rigid-ion Morse (force field) predicts that Ba2ZrSnO6 in Fm-3m (uniaxially strained by +0.75% along [111]) has a V/N of 14.4 A^3/atom.
PBEsol predicts that CsCdI2Br in Pmmm (uniaxially strained by +2.4% along [010]) has a maximum first-shell Cs–neighbour separation r_max of 4.836 angstrom and an avg. transverse strain εT of -0.619 %.
PBE gives ordered CuIn0.5Ga0.5O2 in P-3m1 (remark: doubtful) an ε(0) of 10.4.
PBEsol gives In7Te10 in R32 (+1.2% isotropic strain within the (11-20) plane) a strain energy per atom of 1.162 meV atom⁻¹ and a mean in-plane normal stress in the tension-positive convention of 0.424 GPa.